First-principles data

HSE06+D3 gives LiH4AsCO3 (P21/c) a calculated band gap of 6.34 eV. DFT-r2SCAN gives a slab model of the (0001) surface of Mg2CuAl (about 13 Å thick (on the ordered crystal's own axes), with Cd for the outermost Mg) a calculated band gap of 0.00 eV. DFT-PBEsol gives GaB2P2Sb (P3m1) (remark: doubtful: the gap is so narrow that the bands may be crossed or inverted) a calculated band gap of 0.11 eV. MS0 gives the (110) surface of TaWSi4 (P4/mmm) (4.6 Å film) a calculated band gap of 0.00 eV. DFT-HSE06 gives a (110) slab of V4CrMn3 (P4/mmm) (8.0 Å film) a calculated band gap of 0.00 eV. GW (G₀W₀@r2SCAN) predicts that HfZr2TiS6O2 (C2) has a calculated band gap of 1.89 eV. DFT-PBEsol gives ReMo2WB8 (Pm) a calculated band gap of 0.00 eV. DFT-HSE06 predicts that a (100) slab of Y5AuSe4 (I4/m) (9.0 Å film) has a calculated band gap of 0.00 eV. LDA+SOC gives a (001) slab of VO (P4/nmm) (17.9 Å film) a calculated band gap of 0.00 eV. HSE06+D3(BJ) predicts that ZrHf2Se5S (Cm) has a calculated band gap of 1.21 eV. PBEsol+SOC predicts that a (110) slab of FePdAl2 (P4/mmm) (4.1 Å film) has a calculated band gap of 0.00 eV. DFT-PBEsol predicts that MgTi4N5 (Immm) has a calculated band gap of 0.00 eV.